Within MACE-MPA-0 (machine-learned potential), hexagonal MnCoP (P-62m, No. 189) (remark: without LO-TO splitting) is found to have an ω_max(Γ) of 391 1/cm.